First-principles data

[phonons alone in r2SCAN, at 300 K] ScCuGa4 (I4/mmm): mean free path of conduction electrons at 300 K with the r2SCAN meta-GGA = 10.4 nm